Computed values

Co6Al7Ga (Pm) by r2SCAN → mean Ga–neighbor distance (11 nearest neighbors) 2.635 Å, mean Al–neighbor distance (11 nearest neighbors) 2.599 Å